CCSD(T)//ωB97X-D3(BJ) predicts that the gas-phase dissociative ionization e⁻ + SrCp2 → SrCp⁺ + Cp + 2 e⁻ (remark: not checked against measurements) has a thermochemical threshold at 0 K of 8.79 eV.
DD-r²SCAN gives C on La's site in hexagonal La2O3 (space group P-3m1) (net spin 1 μB at charge 0 and 0 μB at charge -1, in a metastable form at charge 0) (remark: it has rearranged away from the named sites; one charge is never the lowest (negative U)) a ΔQ (0/-1) of 5.55 amu^½ Å and a largest shift in atomic position between the relaxed 0 and -1 charge states of 0.87 angstrom.
ωB97M-V/SMD//B3LYP-D4 gives the aqueous cleavage of the Si-Si bond of Si(SiH3)F2-SiH3 (a cluster model of silicon) by F⁻ (1 further explicit water, etchant at 1 mol/L, associative path) (remark: this method missed its lab check; with so few waters the separated reactants lie too high, so the etchant seems too reactive) a Gibbs free energy of association of the separated reactants into the reactant complex at 25 °C of 27.7 kJ/mol, a free-energy difference at 25 °C (first intermediate, an adduct, minus separated reactants) of -56.0 kJ/mol, a Gibbs free energy of the second intermediate (bond cleaved, new group on the central atom) relative to the separated reactants at 25 °C of 2.7 kJ/mol and a Gibbs free energy of the product complex relative to the separated reactants at 25 °C of -168.5 kJ/mol.
r²SCAN molecular dynamics predicts that the recoil ejection of AlF from the surface of rearranged form of amorphous Al2O3 with OH, then modified (OH replaced by F: 5.4 per nm²) (kick along the outward normal to the group AlF as a whole, which has 2 Al-O and 2 Al-F bonds to the surface and whose Al lies 1.39 Å below the highest atom, 1.11 nm² cell at 0 K) (remark: not checked against measurements; a weaker kick sends it skimming sideways, and might free it in the end; a learned potential made the glass; the threshold for a recoil of one of its atoms alone could be quite different) has an ejection threshold energy, Al leaving as AlF3 of 11.8 eV.
optB88-vdW//rev-vdW-DF2 predicts that the reaction MoO(OH)Br2* + H* → MoOBr2* + H2O* on Mo/Si-terminated tetragonal MoSi2(110) (remark: this method puts whole depositions too far uphill) has a reaction energy with each species adsorbed separately of 0.42 eV.
LAK on r²SCAN geometries gives an O atom (bonded to 3 In and 1 Zn; 2.52 Å from the defect) at an O vacancy (charge +2; the missing O was bonded to 2 In and 1 Zn; nearest metals In at 2.1 Å, Zn at 2.4 Å, In at 3.0 Å, Zn at 3.0 Å and In at 3.2 Å) in amorphous InZnO_x (In/Zn = 2/1) (remark: such values missed their lab check; a learned potential made the glass; includes a lasting rearrangement of the glass) a ¹⁷O C_Q of 3.95 MHz.
HISS gives interstitial Ga near the interface in model 2 of a-SiO2 on a-InGaZnO4 (2.3 Å into the amorphous SiO2 from interface 2, bonded to 5 O at charge +3, bonded to 1 O at charge +1, Fermi level at the VBM of amorphous InGaZnO4, against α-Ga) (remark: one site in one model; not converged with the cell's size; an unsure charge correction; its depth differs with its charge; a hybrid's energy for a metal is a doubtful reference; not checked against measurements) an E_f (q = +3) of -9.36 eV.
r²SCAN+rVV10 on r²SCAN geometries predicts that the recoil ejection of O from the surface of W(110) + 0.5 ML O (3-fold hollow, 2×1) (1.13 nm² cell at 0 K, topmost O with 3 O-W bonds to the surface, kick at 25° from the outward normal and a random open azimuth) (remark: the same calculation in r2SCAN missed its lab check on differences between elements' cohesive energies) has an E_removal (neutral O to infinite separation, unrelaxed) of 7.50 eV.
r²SCAN on r²SCAN+rVV10 geometries gives a C atom (in C12H9Co2O6; bonded to O and Co, and to N of the surface; one of 2 alike) of reacted dicobalt hexacarbonyl tert-butylacetylene (split into C12H9Co2O6 (on N and Si) and H (on N)) on pristine (0001) facet of β-phase Si3N4 (0.67 nm⁻² coverage) (remark: the surface is metastable, as it has a lower form; other products may be lower; less sure, as electrons probably drifted into a level that the hole pulls down) a Q_Bader of C (final state, incl. core-hole charge) of 0.15 e and an adsorbate Bader electron gain in the core-hole state (overstates charge transfer) of 0.80.
LC-ωPBE-D3(BJ)/SMD//B3LYP-D4 gives the aqueous cleavage of the Sn-O bond of SnF3-OSn(OH)3 (a cluster model of SnO2) by HF2⁻ (3 further explicit waters, etchant at 1 mol/L, an alternative to the lowest path found, a path on which the metal first binds the new group) (remark: this method missed its lab check; the metal has fewer neighbors than in many solids, so may react far more easily than its film; the metal may hold too few waters; ωB97M-V's barriers on metals are below measured ones; forms with a further bridge, which can be much lower, were left out) an activation free energy at 25 °C (largest rise from the reactants or any earlier minimum) of 86.3 kJ/mol.
DFT (r2SCAN) gives polar orthorhombic (Pca21) ZrO2 with Y on 3.12% of the cation sites, Gd on 3.12% of the cation sites and compensating vacancies on 1.56% of the O sites (stress-free, one quasi-random Zr30YGdO63 cell) (remark: not checked against measurements) a K_VRH of 199 GPa and a VRH shear modulus of 97 GPa.
r²SCAN on r²SCAN+rVV10 geometries predicts that a surface Ru atom (bonded to 3 H and 9 Ru, and to C of the adsorbate; level with the adsorbate-free surface's top heavy atom) beside intact adsorbed C2H2 on Ru(0001) slab with H adatoms in threefold fcc sites at full monolayer coverage (0.99 nm⁻² coverage) (remark: at best metastable, as a reacted form is lower; a bond of the surface opens) has a ground-state Bader charge of Ru of 0.17 e and a Q_Bader of Ru (final state, incl. core-hole charge) of -0.14 e.
DFT (r2SCAN) gives the fluorine–boron complex (FO–BSi) in sinoite (Si2N2O) (minimum-energy configuration at every charge state) (remark: not checked against measurements) a V_rel (q = 0) of -2.7 Å3, a strain derivative of the formation energy in charge state 0 under tensile biaxial strain in the (001) plane of -30 meV/% and a formation energy change per unit tensile strain under [100] uniaxial stress, defect charge 0 of -58 meV/%.
ωB97M-V/SMD//B3LYP-D4 gives AcOOH-mediated oxidation of the silicon model compound SiF3–Si(OH)3 at its Si–Si bond in water (explicit solvation by 3 extra waters, 1 molar etchant, oxidation in more than one elementary step) (remark: this method missed its lab check) an in vacuo electronic energy contribution to the free energy of activation at 25 °C of -18.6 kJ/mol, a solvation contribution to the Gibbs free energy of activation (implicit solvent, 25 °C) of -13.8 kJ/mol, a contribution of the zero-point energy change to the free energy of activation at 25 °C of 7.3 kJ/mol, a thermal enthalpy component of the free energy barrier at 25 °C of -3.2 kJ/mol and an entropic barrier −TΔS‡ at 25 °C of 63.5 kJ/mol.
HSE06 ΔSCF on r²SCAN geometries predicts that a vacancy of O next to interstitial H in ZrSiO4 (space group I41/amd) (charge +1, atom: Zr with 7 O at 2.04 to 2.28 Å and 1 H at 2.34 Å, 2.3 Å from the defect) (remark: such values missed their lab check, which had only other elements; the H fills the vacancy) has a Zr 3d core-electron binding energy shift (ΔCEBE) relative to the pristine lattice of 0.48 eV.
ωB97X-D3(BJ) gives gaseous TaH3(PH2)Cp a magnitude of the dipole moment of 3.32 D.
ωB97X-D3(BJ) gives the Nb((CH3)3CN)(N(CH3)2)3 + N2H4 → Nb((CH3)3CNH)(N(CH3)2)3(NH2NH) addition channel in the gas phase a Hirshfeld partial charge on the Nb atom of the first reactant of 0.78 e, a length of the reacting H–N bond in the second reactant of 1.02 angstrom and a MBO(H–N) for the reacting bond in the second reactant of 0.99.
harmonic transition-state theory on RPBE//rev-vdW-DF2 predicts that the reaction Ni(CH3N(CH2)CH2CH2N(CH3)CH3)* → Ni* + CH3N(CH2)CH2CH2N(CH3)CH3* on Al-terminated Ni2Al3(10-11) (remark: the surface itself rearranges) has a base-10 logarithm of the forward reaction rate constant in s⁻¹ at 200 °C of 0.2, a base-10 logarithm of the forward reaction rate constant in s⁻¹ at 300 °C of 2.4 and a base-10 logarithm of the forward reaction rate constant in s⁻¹ at 400 °C of 4.0.
rev-vdW-DF2 gives the band of the antisymmetric C-H stretch of CH3 bonded to Si (6 modes per cell) at the reacting site before the step O-SiMe3* + Si2Cl6 → O-Si(SiCl3)Cl2* + SiMe3Cl (earlier: SiMe3(NMe2) binds at O-H and loses NMe2 as HNMe2; SiCl3 = trichlorosilyl) on (101)-oriented alpha-cristobalite SiO2 with 4.9 Q3 Si-OH surface sites per nm² (in-plane cell area of 1.6 nm²) an average length of the bonds undergoing the stretching vibration of 1.103 angstrom.
DFT (r2SCAN) gives F-43m BAs with [Mg_B] = 1.1×10²¹ cm⁻³ (3.12% of B sites) (periodic neutral impurities, r2SCAN lattice of the undoped host, spin-orbit coupling neglected) (remark: not checked against measurements) a dopant-induced energy shift of the lowest-lying state split from the valence-band edge of -0.929 eV, a lowest-sublevel spectral weight of the split valence band edge Ev of 16 %, an energy shift upon doping of the second-lowest component of the split valence band maximum of 0.247 eV and a spectral weight (SW) of the second lowest of the levels split from the top of the valence band of 81 %.
HISS gives an O vacancy near the interface of Al2SiO5 on GaN(0001) (2.5 Å into the amorphous Al2SiO5 from interface 2, the N face, (000-1), of GaN against Al2SiO5, at a site bonded to 1 Al + 1 Si, Fermi level at the VBM of GaN, against O2 molecules) (remark: one site in one model; not converged with the cell's size; not checked against measurements) an E_f (q = +1) of 3.16 eV and an E_f (q = 0) of 5.57 eV.
DFT (PBEsol) gives the band of the bend of OH bonded to Ga and In (mixed with the bend of OH bonded to two Zn; the 3rd highest in wavenumber of 4 such; one mode per cell) at the reacting site after the step O-H* + WF6 → O-WF5* + HF on amorphous InGaZnO4 with 6.9 OH/nm² (in-plane cell area of 1.2 nm²) (remark: such values missed their lab check in r2SCAN+rVV10; one small patch, and a learned potential made the glass; the product may have lower forms) a harmonic normal-mode frequency of 887 cm^-1.
ωB97X-D3(BJ) gives the gas-phase ligand exchange Ir(hfac)(CO)2 + BH3 → IrH(CO)2 + BH2OC(CF3)(CHC(CF3)(O)) (hfac: hexafluoroacetylacetonate) a first reactant's reacting Ir–O bond length of 2.05 angstrom, a MBO of the reacting Ir–O bond in reactant 1 of 0.88, a Hirshfeld partial charge on the Ir atom of the first reactant of 0.10 e, a length of the reacting B–H bond in the second reactant of 1.20 angstrom, a MBO(B–H) for the reacting bond in the second reactant of 0.98 and a net atomic charge of B in the second reactant from Hirshfeld analysis of 0.18 e.
DFT (r2SCAN) predicts that interstitial platinum (Pt_{i}) in 4H-SiC (4H polytype, charge +2, atom: Pt with 3 C at 1.84 to 2.15 Å and 4 Si at 2.19 to 2.55 Å, part of the defect) has a ground-state Bader charge of Pt of -0.74 e.
DFT (LDA) gives perovskite LaLuO3 ((110) film at +2% biaxial strain, space group Pnma, pseudocubic axes a ≤ b, single domain at 0 K and fixed strain) (remark: not checked against measurements) a cross-plane relative permittivity εr from the D–E chord between ±1 MV/cm of 28.4, a field-induced polarization perpendicular to the film at 1 MV/cm of 2.42 μC cm⁻² and an electrostatic energy density stored at 1 MV/cm along the film normal of 1.22 J/cm³.
DFT (PBEsol) gives perovskite KTaO3 with 6 Nb for Ta in 8 formula units (one quasi-random cell, stress-free, space group Cm) (remark: not checked against measurements; one mode may be slightly unstable) a minimum Γ-point optical phonon wavenumber (40-atom cell, without LO/TO splitting) of 75 cm^-1 and a maximum zone-center optical frequency ω_max for the 40-atom cell excluding LO-TO splitting of 895 cm^-1.
DFT (PBEsol) gives perovskite SrZrO3 with 1 La and 1 Na both substituting for Sr per 8 formula units (lowest in energy of the configurations tested, no applied stress, space group Pm, referred to pseudocubic axes a ≤ b ≤ c) (remark: not checked against measurements) a lattice parameter a of 4.078 angstrom, a lattice constant b of 4.079 angstrom, a length of lattice vector c of 4.085 angstrom, a cell volume per formula unit of 67.94 Å3, a mean octahedron–anion–octahedron bond angle of 153.9 ° and a max. cell-angle deviation from 90° of 0.7 °.
r²SCAN on r²SCAN+rVV10 geometries predicts that a surface Hf atom (bonded to 6 O, and to C of the adsorbate; 1.3 Å below the adsorbate-free surface's top heavy atom) beside intact adsorbed hexafluorobutadiene on clean monoclinic HfO2(-111) surface (0.76 nm⁻² coverage) (remark: at best metastable, as a reacted form is lower) has a ground-state Bader charge of Hf of 2.58 e and a Q_Bader of Hf (final state, incl. core-hole charge) of 2.67 e.
ωB97M-V//ωB97X-D3(BJ) predicts that gaseous MnCp(C2Me2)(CO)⁻ (quartet, anion of: (2-butyne)(carbonyl)(cyclopentadienyl)manganese) (remark: a ground state's spin is unsure; spin-contaminated) has an electronic energy of the S = 1/2 state relative to the S = 3/2 state of 0.14 eV.
r²SCAN+rVV10 gives rutile-type TiO2 with 2 substitutional Sc on the Ti sublattice and 1 vacancy on the O sublattice per 8-formula-unit cell (most stable candidate in the search, (101) layer of P1 symmetry locked in plane to the MoO2 lattice) (remark: not checked against measurements; the film keeps a shear from its dopants' order) an in-plane epitaxial strain applied through basal lattice constant a (positive for tension) of 4.55 % and an in-plane epitaxial strain applied through c (positive for tension) of -8.97 %.
harmonic transition-state theory on optB88-vdW//rev-vdW-DF2 gives H2* → 2 H* on Al/Rh-terminated RhAl(110) with 4.9 I atoms per nm² preadsorbed (in-plane cell area 1.01 nm²) (remark: the same calculation in rev-vdW-DF2 missed its lab check on clean surfaces' barriers) a base-10 logarithm of the forward reaction rate constant in s⁻¹ at 200 °C of 12.9, a base-10 logarithm of the forward reaction rate constant in s⁻¹ at 300 °C of 12.9, a base-10 logarithm of the forward reaction rate constant in s⁻¹ at 400 °C of 13.0, a log10 of the site-normalized backward rate constant in s⁻¹ at unit coverages, 300 °C of 9.1 and a base-10 logarithm of the reaction probability per incident gas molecule at 300 °C, if not blocked by the layer of -1.5.
harmonic transition-state theory on r²SCAN+rVV10//rev-vdW-DF2 predicts that the decomposition of adsorbed SiBr2I2 to adsorbed SiBr2I and adsorbed I on silicon-terminated TiSi(210) (indexed with b < c < a) (remark: the same calculation in rev-vdW-DF2 missed its lab check on barriers; an adsorbate has partly split; it probably has a faster way to split; no saddle, as the path falls straight to the products; further bonds break past the saddle) has a base-10 logarithm of the forward reaction rate constant in s⁻¹ at 200 °C of 11.2, a base-10 logarithm of the forward reaction rate constant in s⁻¹ at 300 °C of 11.4 and a base-10 logarithm of the forward reaction rate constant in s⁻¹ at 400 °C of 11.5.